DFT results

an O vacancy with added F near the interface of Al2O3 on cation-terminated In0.5Ga0.5As(001) (0.1 Å into the In0.5Ga0.5As from interface 1, the upper cation-terminated (001) face of In0.5Ga0.5As against Al2O3) was studied in HSE06 hybrid DFT (remark: one site in one model; includes a wider rearrangement of the stack; not checked against measurements), where its E_b,F (positive if bound) w.r.t. interstitial F 4.3 Å into amorphous Al2O3 at E_F = E_V(In0.5Ga0.5As) equals 1.03 eV, its E_b (>0 bound) vs. interstitial F at 4.3 Å in a-Al2O3, E_F at mid-gap of In0.5Ga0.5As equals 0.51 eV and its fluorine binding energy relative to the interstitial 4.3 Å inside amorphous Al2O3, with the Fermi level at the In0.5Ga0.5As conduction band minimum (positive if bound) equals -0.01 eV.